[DFT-HSE06] an O vacancy with added H near the interface of amorphous SiO2 on amorphous InGaZnO4 (model 2), 0.5 Å into the amorphous SiO2 from interface 2 (remark: one site in one model; includes a wider rearrangement of the stack; the passivant doesn't stay bonded at the defect; its depth differs with its charge; not checked against measurements): E_bind (> 0 if bound) relative to interstitial H 5.0 Å into amorphous SiO2, EF at VBM (a-InGaZnO4) = 0.81 eV